DFT results

Compound & Space group & System & Theory & Remark & net magnetization [μ_B/atom] \\
\hline
monoclinic RuKO$_{3}$ & P2$_{1}$/c, no. 14 & +1% (001) biaxial strain, out-of-plane dimension fixed & DFT (PBEsol) & doubtful: two programs disagree under PBEsol & 0.20 \\
Na2BiFeO4 & P2/m & on the lattice of Na2TlFeO4 & hybrid DFT (HSE06) & - & 0.00 \\
tetragonal ordered FeNi$_{6}$Al$_{0.5}$Ga$_{0.5}$ & I4/mmm, no. 139 & - & MS-B86bl & - & 0.77 \\
cubic VCdF$_{6}$ & Fm$\bar{3}$m, no. 225 & FM & hybrid DFT (HSE06) & - & 0.12 \\